Calculated properties

- VTl2CS [P-6m2], P-for-C substitution (P_C), 1 in every 7 substituted: GGA-PBEsol density of states within about 0.4 eV of the Fermi level 0.492 states/eV per atom, spin polarisation near the Fermi level 47.47 %, net spin moment of the cell 7.061 μB, largest spin moment on one atom 0.896 μB